Calculated properties

## cubic BAs, 300 K
DFT-r2SCAN results
phonon frequency below which 50% of the heat is carried: 185 cm⁻¹
phonon frequency below which 90% of the heat is carried: 250 cm⁻¹

## tetragonal CaNi₂Si₂ in I4/mmm, No. 139
DFT-r2SCAN results
electrical resistivity along the a axis at 300 K: 14 uOhm cm
electrical resistivity along the c axis at 300 K: 12 uOhm cm

## orthorhombic Li₄Ba₃Sb₄ in Immm, No. 71
r2SCAN+SOC results
remark: The undoped crystal's own electrons and holes change the coefficient by 10 μV/K or more up to 10²⁰ per cm³ at 300 K, up to 10²⁰ at 600 K and up to 10²⁰ at 900 K, and the second set's often at heavier doping and lower temperature too. Those values, of which some even have their sign reversed, hang on the overlap, and on giving electrons and holes the same relaxation time. r2SCAN can close a real gap. HSE06 gives these bands a gap of 0.02 eV
intrinsic carrier concentration at 300 K: 7.1e+19 per cm³
intrinsic carrier concentration at 600 K: 1.1e+20 per cm³
intrinsic carrier concentration at 900 K: 1.6e+20 per cm³

## orthorhombic GaAlS₃ in Cmc2₁, No. 36, 300 K
r2SCAN+rVV10 results
third-order anharmonic force in classically sampled thermal configurations as a percent of the harmonic force: 15
percent of heat-carrying phonon scattering due to four-phonon processes: 4
percentage of lattice thermal conductivity from wave-like tunnelling: 2

## trigonal LaInTeO₆ in P312, No. 149
DFT-r2SCAN results
remark: signs depend on the cell's orientation
piezoelectric modulus d14: -0.8 pC/N
piezoelectric modulus d22: 2.6 pC/N

## CdSnSbP in Cc
r2SCAN+rVV10 results
average self-force constant of Cd: 86 N/m
average self-force constant of Sn: 156 N/m
average self-force constant of Sb: 130 N/m
average self-force constant of P: 149 N/m

## rhombohedral Na₃Sn₂ClF₆ in R-3c, No. 167
DFT-r2SCAN results
Frohlich constant for electrons: 5.47
polaron binding energy E_pol (electron): 184 meV
hole Fröhlich parameter α_h: 7.59
effective LO phonon energy ħω_LO: 29 meV

## Cd5TeSe4 in P3m1
r2SCAN+rVV10 results
Cd phonon band center: 99 cm⁻¹
Te phonon band center: 111 cm⁻¹
Se phonon band center: 144 cm⁻¹

## monoclinic Ca₂VN₃ in C2/c, No. 15, conduction-band electrons
r2SCAN+SOC results
thermoelectric power at 600 K and a carrier density of 1e+18 cm⁻³: -726 μV/K
thermoelectric power at 600 K and a carrier density of 1e+19 cm⁻³: -528 μV/K
thermoelectric power at 600 K and a carrier density of 1e+20 cm⁻³: -330 μV/K
thermoelectric power at 600 K and a carrier density of 1e+21 cm⁻³: -139 μV/K

## orthorhombic TaCoGe in Pnma, No. 62, conduction-band electrons
r2SCAN+SOC results
remark: The undoped crystal's own electrons and holes change the coefficient by 10 μV/K or more up to 10²¹ per cm³ at 300 K, up to 10²¹ at 600 K and up to 10²¹ at 900 K, and the second set's often at heavier doping and lower temperature too. Those values, of which some even have their sign reversed, hang on the overlap, and on giving electrons and holes the same relaxation time. HSE06 gives these bands no gap
thermoelectric power at 900 K and a carrier density of 1e+18 cm⁻³: -13 μV/K
thermoelectric power at 900 K and a carrier density of 1e+19 cm⁻³: -13 μV/K
thermoelectric power at 900 K and a carrier density of 1e+20 cm⁻³: -15 μV/K
thermoelectric power at 900 K and a carrier density of 1e+21 cm⁻³: -33 μV/K

## cubic CsSnCl3 in Pm-3m, holes
r2SCAN+SOC results
remark: The undoped crystal's own electrons and holes change the coefficient by 10 μV/K or more up to 10¹⁸ per cm³ at 900 K, and the second set's often at heavier doping and lower temperature too. Those values hang on the gap, and on giving electrons and holes the same relaxation time. r2SCAN usually makes a gap too narrow. HSE06 gives these bands a gap of 0.81 eV
thermoelectric power at 600 K and a carrier density of 1e+18 cm⁻³: 272 μV/K
thermoelectric power at 600 K and a carrier density of 1e+19 cm⁻³: 115 μV/K

## orthorhombic RhSbS₃ in Pnma, No. 62
DFT-r2SCAN results
root-mean-square displacement of Rh along one axis at 298 K: 0.070 Å
root-mean-square displacement of Sb along one axis at 298 K: 0.107 Å
root-mean-square displacement of S along one axis at 298 K: 0.085 Å